Computed values

* α-quartz SiO$_2$(0001) with a geminal silanol density of 9.7 nm⁻², band of the bend of OH bonded to Si (the lower in wavenumber of 2 such; 3 modes per cell), A$_{cell}$ = 1.4 nm²: PBEsol (remark: not checked against measurements) infrared intensity per cell for polarization perpendicular to the surface 180 km/mol
* hydroxyl-terminated monoclinic HfO$_2$(-111) with 2.3 terminal and 2.3 bridged OH per nm², band of the O-H stretch of weakly hydrogen-bonded OH bonded to Hf (one mode per cell) at the reacting site after the step O-H* + RuCp2 → O-Ru(C5H5)* + CpH, A$_{cell}$ = 1.3 nm²: PBEsol (remark: not checked against measurements; the product may have lower forms) infrared intensity per cell for polarization perpendicular to the surface 13 km/mol
* clean (111) surface of iridium, band of the in-plane vibration of H bonded to three Ir (the lower in wavenumber of 2 such; one mode per cell) at the reacting site after the step SiHMe3 → SiMe3* + H*, A$_{cell}$ = 1.0 nm²: r2SCAN+rVV10 (remark: not checked against measurements; the product may have lower forms) infrared intensity per cell for polarization perpendicular to the surface 0.0 km/mol
* hydroxylated α-Al2O3(0001), with 15.3 bridging OH per nm², band of the bend of CH bonded to two C (mixed with the C-C stretch of CH bonded to two C; the 2nd highest in wavenumber of 9 such; one mode per cell) at the reacting site after the step O-H* + SiPh(OMe)3 → O-SiPh(OMe)2* + MeOH, 1.4 nm² cell: PBEsol (remark: not checked against measurements; the product may have lower forms) infrared intensity per cell for polarization perpendicular to the surface 0.1 km/mol
* β-Si$_3$N$_4$(0001) with 6.0 NH$_2$/nm² and 6.0 NH/nm², band of the C-C stretch of CH3 bonded to C (mixed with the N-C stretch of CH3 bonded to N; the higher in wavenumber of 2 such; 2 modes per cell) at the reacting site before the step N-Hf(NH2)(NEtMe)2* + NH3 → N-Hf(NH2)2(NEtMe)* + HNEtMe (earlier: Hf(NEtMe)4 binds at N-H and loses NEtMe as HNEtMe, then NH3 replaces the grafted group's NEtMe with NH2, releasing HNEtMe), A$_{cell}$ = 1.5 nm²: r2SCAN+rVV10 (remark: not checked against measurements) infrared intensity per cell for polarization perpendicular to the surface 12 km/mol
* amorphous InGaZnO4 with 6.9 OH per nm², band of the symmetric Zr-O stretch of OH bonded to In and Zr (one mode per cell) at the reacting site after the step O-ZrCl3* + H2O → O-ZrCl2(OH)* + HCl (earlier: ZrCl4 binds at O-H and loses Cl as HCl), 1.2 nm² cell: rev-vdW-DF2 (remark: not checked against measurements; one small patch, and a learned potential made the glass; other bonds also changed, which the equation doesn't show; the product may have lower forms; less sure, as it couples to atoms that were held) infrared intensity per cell for polarization perpendicular to the surface 4.2 km/mol
* otherwise H-covered Si(001)-2×1, band of the twist of GeH2 bonded to two Ge (one mode per cell) at the reacting site after the step Ge2H6(g) → Ge2H5* + H* (at the two atoms of one dimer (bare Si and bare Ge)), 2.4 nm² cell: r2SCAN+rVV10 (remark: not checked against measurements; the product may have lower forms) infrared intensity per cell for polarization perpendicular to the surface 11 km/mol
* bare Mo(110), band of the antisymmetric deformation of CH3 bonded to O (2 modes per cell) at the reacting site before the step OMe* + H* → MeOH (earlier: MeOH dissociates at a bond to H), 1.1 nm² cell: r2SCAN+rVV10 (remark: not checked against measurements) infrared intensity per cell for polarization perpendicular to the surface 0.2 km/mol
* clean (0001) surface of ruthenium, band of the symmetric Ru-O stretch of O bonded to C and three Ru (mixed with the motion of the slab's own bonds; skeletal bend at Ru bonded to O and 9 Ru; one mode per cell) at the reacting site before the step OMe* → H2C=O* + H* (earlier: OMe is adsorbed alone), A$_{cell}$ = 1.0 nm²: PBEsol (remark: not checked against measurements) infrared intensity per cell for polarization perpendicular to the surface 0.4 km/mol
* bare Rh(111), band of the in-plane vibration of H bonded to three Rh (the higher in wavenumber of 2 such; one mode per cell) at the reacting site before the step F* + H* → HF (earlier: HF dissociates at a bond to H), 1.0 nm² cell: rev-vdW-DF2 (remark: not checked against measurements) infrared intensity per cell for polarization perpendicular to the surface 0.0 km/mol